Simulation summary

compound & symmetry & theory & remark & formation energy [eV/atom] \\
\hline
Co8Si & I4/mmm & DFT-PBEsol & - & -0.13 \\
orthorhombic Ag3AuSn4 & Cmce & DFT (r2SCAN) & - & 0.03 \\
Ag8Al3Ga3 & Pm & DFT (r2SCAN) & - & 0.01 \\
YRuSn2 & Cmcm & PET-OMat-S (machine-learned potential) & - & -0.51 \\
NiRu2Cu2Al5 & Cm & optB86b-vdW & doubtful: it includes the strain energy of another functional's geometry & -0.34 \\
cubic CaMgAl4 & F-43m & r²SCAN+rVV10 & - & -0.17 \\
monoclinic Ag3Au3In2 & C2 & DFT-PBEsol & - & -0.13 \\
HfZrW2Ag2 & Imma & PET-OMat-S (machine-learned potential) & - & -0.03 \\